Simulation summary

## monoclinic Mg$_2$AgZnHg$_2$ in C2/m
HSE results
remark: doubtful: the cell and its end members may not have kept one structure
energy of mixing from Mg2AgZn3 and Mg2AgHg3 in the R-3m structure: -8.390 meV/atom